Calculated properties

Crystal & Space group & System & Theory & Remark & Result \\
\hline
gallium monoarsenide & F-43m & interstitial Na at the (110) antiphase boundary, boundary laterally shifted from the ideal geometry, q = +1, referenced to the defect's lowest-energy bulk site & HSE06 on r2SCAN geometries (VASP) & not checked against measurements & E$_{seg}$ (1.0 Å from the fault midplane, coordinated by 5 Ga + 5 As) -0.034 eV; E$_{seg}$ (3.0 Å from the fault midplane, coordinated by 4 Ga + 6 As) -0.098 eV \\
gaseous Pt(CO)2(NCMe) & - & name: (acetonitrile)dicarbonylplatinum & binary-encounter-Bethe (BEB) theory on G0W0 levels//ωB97X-D3(BJ) & not checked against measurements & maximum total electron-impact ionization cross section 19.4 Å²; E(σ$_{max}$) for electron-impact ionization 82 eV \\
gas-phase dissociation MnCp(CO)2(NH3)⁺ → MnCp(CO)2 + NH3⁺ & - & - & ωB97M-V//ωB97X-D3(BJ) & not checked against measurements; the double hybrid and the other functionals disagree; a ground state's spin is unsure & energy of dissociation at 0 K 5.04 eV \\
beta-Ga2O3 & C2/m & Hf on Ga's site next to N on O's site, in its lowest form at each charge & HSE06 & not checked against measurements & ΔE^f (q = 0, hydrostatic, ΔV/V$_0$ = -1.5%) 181 meV; ΔE^f (q = 0, hydrostatic, ΔV/V$_0$ = +1.5%) -175 meV; ΔE$_{form}$ (-2% biaxial strain, (001) plane, q = 0) 361 meV; ΔE$_{form}$ (+2% biaxial strain, (001) plane, q = 0) -341 meV; ΔE$_f$ (q = 0) at -1% strain under uniaxial stress along [100] 43 meV; ΔE$_f$ (q = 0) at +1% strain under uniaxial stress along [100] -40 meV \\
gaseous PdF(acac) & - & name: (acetylacetonato)fluoropalladium & G0W0@ωB97X-D3(BJ)//ωB97X-D3(BJ) & not checked against measurements & binding energy of occupied level 25, counted from the highest, with levels of like energy grouped 32.3 eV; binding energy of occupied level 26, counted from the highest, with levels of like energy grouped 32.9 eV \\
Ir & Fm-3m & solute Ru on the (111) surface, unreconstructed, with the B step (close-packed, with a triangular microfacet), on the vicinal (332) surface with terraces 12.5 Å wide, one Ru per 8.1 Å of step, with Ru in place of a top-layer Ir atom in the terrace's middle & PBEsol & - & z − z(unrelaxed terrace) -0.10 angstrom; d$_{min}$(Ru-Ir) 2.63 angstrom \\
SiH$_3$N(CH$_3$)$_2$* dissociating to N(CH$_3$)$_2$* + SiH$_3$* on Co/Si-terminated CoSi(100) carrying 0.6 preadsorbed iPr-dad per square nanometre & - & 1.56 nm² cell, iPr-dad: 1,4-diisopropyl-1,4-diazabutadiene & optB88-vdW//rev-vdW-DF2 & the same calculation in rev-vdW-DF2 missed its lab check on clean surfaces' barriers; it may split as it lands; only an estimate, as no saddle converged & reaction barrier measured from the adsorbed reactant 1.04 eV \\
a single Mg adatom at an A step (with a square microfacet) of Co(0001) & - & - & RPBE & the same calculation in r2SCAN+rVV10 missed its lab check on barriers; the program warned about an electronic state & hop barrier for an adatom attached at the step's foot, moving along the step 0.122 eV \\
splitting of surface-bound HCHO into surface-bound HCO and H on the molybdenum (110) surface already carrying 2.3 ethylcyclopentadienyl ligands per square nanometer & - & surface cell area 1.75 nm² & harmonic transition-state theory on rev-vdW-DF2 & this method missed its lab check on clean surfaces' barriers; any barrier to entering the layer is left out & log10 γ (reaction probability per gas-phase collision with the surface, no blocking by the layer, 300 °C) 0.0 \\
indium zinc oxide (amorphous, 1 In per 1 Zn) & - & O atom (bonded to 1 In and 2 Zn at 1.97 to 2.11 Å), pristine, quenched model 7 & r2SCAN & such values missed their lab check; a learned potential made the glass; the sign means little, as η is near 1 & ¹⁷O NMR quadrupolar coupling parameter C_Q -3.54 MHz; quadrupolar asymmetry parameter η$_Q$ 0.98 \\
bare wurtzite ZnO(10-10) & - & ordered monolayer of the alcohol C4H10O (R-OH → RO* + H*, R = butyl, H* on a surface anion) & r2SCAN+rVV10 on rev-vdW-DF2 geometries & not checked against measurements; a small difference, which magnifies errors; at one density or more, protons moved, so the layer isn't quite the equation's product & incremental reaction energy per added molecule (2.98 → 3.98 nm⁻², negative if exothermic) -1.8 eV; incremental reaction energy per added molecule (3.98 → 4.47 nm⁻², negative if exothermic) -1.4 eV \\
Al(N(CH$_3$)$_2$)3I on an Al-terminated D0₂₃-ZrAl$_3$(110) slab & - & - & rev-vdW-DF2 & - & net charge of the adsorbed species by Bader analysis -0.96 e; adsorbate-induced work function change, one adsorbate per 2.45 nm² -0.31 eV; highest unscaled harmonic adsorbate frequency ω$_{max}$ 3025 cm^-1 \\